Compound; Space group; Functional; Result; lab value
Sr2Bi2IBr; #129; rev-vdW-DF2; "mass density 6.60 g/cm3; energy above the convex hull of competing phases 7 meV per atom; DOS(EF) 0.17 per eV per atom"; -
NaLi3Sn2; #194; r2SCAN meta-GGA; "mass density 3.52 g/cm3; atomisation energy per atom 2.37 eV/atom; DOS(EF) 0.252 per eV per atom"; -
Cu2MgSiSe4; #31; r2SCAN meta-GGA; "mass density 4.68 g/cm3; energy above the convex hull of competing phases 14 meV per atom; atomisation energy per atom 3.68 eV/atom"; density = 4.676 g/cm³ (orthorhombic, single crystal, calculated from X-ray cell)
Tl4Sn2SiO3(PO4)2; P21; r2SCAN+rVV10; "mass density 6.12 g/cm3; atomisation energy per atom 4.89 eV/atom"; -